Crystal & Case & Method & Transmission coefficient κ (Eckart tunneling, highest TS, 100 °C) & Transmission coefficient κ (Eckart tunneling, highest TS, 200 °C) & Transmission coefficient κ (Eckart tunneling, highest TS, 300 °C) & Transmission coefficient κ (Eckart tunneling, highest TS, 400 °C) \\
\hline
gas-phase reaction Si(CH3)2(N(CH3)2)2 + cyclo[NHSiH2NHSiH2] → Si(CH3)2(N(CH3)2)(cyclo[NSiH2NHSiH2]) + HN(CH3)2 & second reactant: a molecular model of a silazane ring of two Si; surface modeled: silicon nitride & ωB97M-V//ωB97X-D3(BJ) & 1 & 1 & 1 & 1 \\
the gas-phase ligand exchange MoCl4 + SiH2I2 → MoCl3I + SiH2ClI & - & ωB97M-V//ωB97X-D3(BJ) & 1 & 1 & 1 & 1 \\